Simulation summary

Ta2MoVS8 [Pmm2] by r²SCAN -> density of states within about 0.4 eV of the Fermi energy 0.316 states/eV per atom, spin polarisation near the Fermi level -12.17 %, maximum atom-resolved spin moment 1.366 μ_B
Fe3Pt2Pd2Ni3 [P4mm] by v2-sregTM -> density of states within about 0.4 eV of the Fermi energy 0.885 states/eV per atom, spin polarisation near the Fermi level -53.06 %, maximum atom-resolved spin moment 2.999 μ_B
Ti3IrRh2 [P4/mmm], Nb atom occupying a Ti lattice site (next to 8 Rh and 4 Ti), site fraction 1/12 by WC -> density of states within about 0.4 eV of the Fermi energy 0.990 states/eV per atom
Cr23C6 [Fm-3m], Fe substituting for Cr (12-fold site), 1 in 23 by MS0 -> density of states within about 0.4 eV of the Fermi energy 0.703 states/eV per atom
Sc2Hf2N3 [P-1] by HSE -> density of states within about 0.4 eV of the Fermi energy 0.251 states/eV per atom
L21 ScNi2Ga, Hf atom occupying a Sc lattice site, site fraction 1/8 by GGA-PBEsol -> density of states within about 0.4 eV of the Fermi energy 0.643 states/eV per atom
ordered Ba0.25Ca0.75Al2 [P3m1], neutral Ca-site vacancy (next to 12 Al and 4 Ca), 36-atom simulation cell by SG4 -> density of states within about 0.4 eV of the Fermi energy 0.513 states/eV per atom
Mn6N [C2/m], neutral H in an interstitial position, 28-atom simulation cell by DFT-LDA -> density of states within about 0.4 eV of the Fermi energy 1.127 states/eV per atom
Ba2LaTi2O7 [I4/mmm], neutral O-site vacancy (site 2 of 3), 24-atom simulation cell by HSE -> density of states within about 0.4 eV of the Fermi energy 0.256 states/eV per atom
Au14ZnIn [P4/mmm], neutral H in an interstitial position, 32-atom simulation cell by mBEEF -> density of states within about 0.4 eV of the Fermi energy 0.294 states/eV per atom
Sc2CoSiGe [C2/m] by rMS-RPBEl -> density of states within about 0.4 eV of the Fermi energy 0.613 states/eV per atom
TiAgAl2 [P4mm], neutral Al-site vacancy (next to 8 Al and 4 Ti), 32-atom simulation cell by HSE -> density of states within about 0.4 eV of the Fermi energy 0.471 states/eV per atom
Sc4TiAs5 [I4/m], neutral Sc-site vacancy, 40-atom simulation cell by N12 -> density of states within about 0.4 eV of the Fermi energy 0.298 states/eV per atom
Pd2AuAg2In2 [C2/m], neutral Pd-on-Au antisite, 28-atom simulation cell by r²SCAN -> density of states within about 0.4 eV of the Fermi energy 0.318 states/eV per atom
ZrPd2Sb [P63/mmc], neutral Zr-site vacancy, 32-atom simulation cell by GGA-PBEsol -> density of states within about 0.4 eV of the Fermi energy 0.579 states/eV per atom
TaFe [Pm-3m], Nb substituting for Ta, 1 in 16 by GGA-PBEsol -> density of states within about 0.4 eV of the Fermi energy 0.828 states/eV per atom, spin polarisation near the Fermi level 56.05 %, total spin magnetic moment of the cell 14.26 μ_B, maximum atom-resolved spin moment 1.118 μ_B
Ni2H [P-3m1], neutral C in an interstitial position, 27-atom simulation cell by GGA-PBEsol -> density of states within about 0.4 eV of the Fermi energy 1.032 states/eV per atom, total spin magnetic moment of the cell 0.000 μ_B, maximum atom-resolved spin moment 0.000 μ_B
WTiMo2Te8 [P-6m2], I substituting for Te (site 1 of 4), 1 in 24 by HISS -> density of states within about 0.4 eV of the Fermi energy 0.208 states/eV per atom
LaYRu2Si2 [P4mm] by GGA-PBEsol -> density of states within about 0.4 eV of the Fermi energy 0.668 states/eV per atom, G_VRH 50.57 GPa, isotropic Young's modulus in the Voigt–Reuss–Hill (VRH) scheme 128.2 GPa, single-crystal elastic constant C11 204.5 GPa, single-crystal elastic constant C12 74.79 GPa, single-crystal elastic constant C13 54.00 GPa
Hf2Ti3Al2C3 [R-3m], Ta atom occupying a Ti lattice site (3-fold site), site fraction 1/12 by r²SCAN -> density of states within about 0.4 eV of the Fermi energy 0.299 states/eV per atom
La2PdZn4Ga3 [P-4m2], neutral La vacancy, 30-atom cell by HSE -> density of states within about 0.4 eV of the Fermi energy 0.337 states/eV per atom
D022 VAl3 [I4/mmm], Rh substituting for V, 1 in 9 by r²SCAN -> density of states within about 0.4 eV of the Fermi energy 0.251 states/eV per atom
ordered W0.875Mo0.125 [R-3m], neutral N in an interstitial position, 32-atom simulation cell by r²SCAN -> density of states within about 0.4 eV of the Fermi energy 0.495 states/eV per atom
Ag5Cu2 [C2/m], neutral Ag-on-Cu antisite, 35-atom cell by GAM -> density of states within about 0.4 eV of the Fermi energy 0.279 states/eV per atom
Ti4AlC3 [P63/mmc], B atom occupying a C lattice site (site 1 of 2), 16.7% B substitution by r2SCAN+D3(BJ) -> density of states within about 0.4 eV of the Fermi energy 0.356 states/eV per atom
orthorhombic dimolybdenum carbide, Si atom occupying a C lattice site, 12.5% Si substitution by GGA-PBEsol -> density of states within about 0.4 eV of the Fermi energy 0.595 states/eV per atom
W2Mo4C5Si [P3m1], neutral W-on-Mo antisite (site 4 of 4), 48-atom cell by GGA-PBEsol -> density of states within about 0.4 eV of the Fermi energy 0.346 states/eV per atom
Pt3Bi2Se2 [I213], P atom occupying a Se lattice site, site fraction 1/8 by HSE -> density of states within about 0.4 eV of the Fermi energy 0.229 states/eV per atom
Nb2Zn3Ga [R-3m] by MS1 -> density of states within about 0.4 eV of the Fermi energy 0.420 states/eV per atom
Ti4AlC2S [P-6m2], neutral Al-site vacancy, 32-atom simulation cell by OFR2 -> density of states within about 0.4 eV of the Fermi energy 0.444 states/eV per atom
HfPt2Si2 [I4/mmm] by GGA-PBEsol -> density of states within about 0.4 eV of the Fermi energy 0.520 states/eV per atom
Y2IrNi3As4 [P-4m2], Si atom occupying an As lattice site (site 1 of 3), site fraction 1/16 by GGA-PBEsol -> density of states within about 0.4 eV of the Fermi energy 0.494 states/eV per atom